crystal & case & theory & remark & NQCC C_Q for ¹⁷O [MHz] \\
\hline
a-InGaZnO$_{4}$ at a low density of 4.75 g/cm³ & O atom (bonded to 2 In, 1 Ga and 1 Zn; 2.85 Å from the defect) at an O vacancy holding two H (charge +2; as one H on metal and a hydroxyl; the missing O was bonded to 2 In, 1 Ga and 1 Zn; nearest metals Zn at 2.0 Å, Ga at 2.1 Å, In at 2.6 Å, In at 2.7 Å and Ga at 3.3 Å) & LAK on r2SCAN geometries & such values missed their lab check; a learned potential made the glass & 2.61 \\